Computed values

We ran PET-MAD-S 1.6 (machine-learned potential) on a (11-20)-oriented surface of HfZrTi2N4 (#166) (thickness t = 6.3 Å) and found that its γ_surf is 2.96 J m⁻².